Calculated properties

Q: What does r²SCAN give for Y6MnTe2 in P-62m?
A: The magnetic moment is 0.1 μB per atom.

Task: estimate the r²SCAN+rVV10 result for KCrTe2 in Fd-3m.
Answer: volume 29 Å³ per atom

Q: What does the RPA on the bulk modulus (on r²SCAN's orbitals) give for Ti4MoC3N2 in P6_3/mmc?
A: The bulk modulus by the RPA is 290 GPa.

Task: estimate the GGA-PBEsol result for a Mn2B5(11-1) slab in C2/m (spin-restricted).
Answer: surface energy 2.9 J/m²

Q: What does AMSET (on r²SCAN's bands) give for InGa3N4 in P6_3mc?
A: The mobility of electrons in the cell is 1864.4 cm²/(V s) and the mobility of holes in the cell is 62.8 cm²/(V s).

As measured, LiMnO2 (orthorhombic, Pmmn) has a density of 4.2 g/cm³.
Q: What does r²SCAN+U give for LiMnO2 in P2_1/c?
A: The density is 4.25 g/cm³.

Q: What does r²SCAN+rVV10 give for PAt3O4 in Fdd2?
A: The volume is 28 Å³ per atom.

Q: What does PBEsol+DMFT at 600 K with a fixed double counting, paramagnetic give for Mn3NiSi4 in R3 (double counting: fixed, bands: pbesol, kelvin: 600)?
A: The paramagnet's gap by DMFT is 0.0 eV, the mass enhancement by DMFT is 1.80, the electronic heat capacity coefficient γ by DMFT, per formula unit is 30.9 mJ/(mol K²), the paramagnet's largest lasting local moment along one axis by DMFT is 0.67 μB and the largest instantaneous local moment along one axis by DMFT is 1.98 μB.